Simulation summary

Ti2MoAu intermetallic (space group Fm-3m), V_Ti^×, simulation box of 32 atoms by r²SCAN-L → density of states within about 0.4 eV of the Fermi level 0.797 states/eV per atom
Ti4Cu2O (space group Fd-3m) by AM05 → density of states within about 0.4 eV of the Fermi level 0.964 states/eV per atom, spin polarisation near the Fermi level -0.80 %, largest spin moment on one atom 0.050 μB
LaYMg4Cd2 intermetallic (space group P4/mmm) by DFT (r2SCAN) → density of states within about 0.4 eV of the Fermi level 0.399 states/eV per atom, shear modulus (Hill average) 28.13 GPa, Young's modulus (Hill average) 69.90 GPa, elastic constant C11 88.12 GPa, elastic constant C12 16.75 GPa, elastic constant C13 31.61 GPa
Hf2TaSSe5, 2D slab by hybrid DFT (HSE06) (remark: doubtful) → density of states within about 0.4 eV of the Fermi level 0.304 states/eV per atom
Ta2Mo3CrC6 (tantalum molybdenum chromium carbide) (space group P3m1), C_i^×, simulation box of 48 atoms by optB88-vdW → density of states within about 0.4 eV of the Fermi level 0.357 states/eV per atom
Ta2RuPt intermetallic (space group I4/mmm) by r²SCAN+SOC → density of states within about 0.4 eV of the Fermi level 0.703 states/eV per atom
SrPd2Al intermetallic (space group R-3m) by DFT-PBEsol → density of states within about 0.4 eV of the Fermi level 0.442 states/eV per atom
A15 Mo3Pt (space group Pm-3n), As_Pt, 6.25% As-doped by MS-B86bl → density of states within about 0.4 eV of the Fermi level 0.961 states/eV per atom
plumbic oxide (space group Pnma), Hf_Pb, 1 out of 8 by HSE12s (remark: doubtful: the average over energy may be far from the value at the Fermi level itself, and can even change the other way) → density of states within about 0.4 eV of the Fermi level 0.011 states/eV per atom
Ru4Cu3O12 (ruthenium copper oxide) (space group Im-3), Sn_Ru, 12.5% Sn-doped by DFT-PBEsol → density of states within about 0.4 eV of the Fermi level 0.654 states/eV per atom
CePdSb2 (space group P4/nmm), neutral Sb vacancy (4-fold site), 32-atom cell by hybrid DFT (HSE06) → density of states within about 0.4 eV of the Fermi level 0.691 states/eV per atom
V3Cr5 intermetallic (space group P4/mmm), v_Cr^× (next to 9 Cr and 5 V), simulation box of 32 atoms by DFT (r2SCAN) → density of states within about 0.4 eV of the Fermi level 0.823 states/eV per atom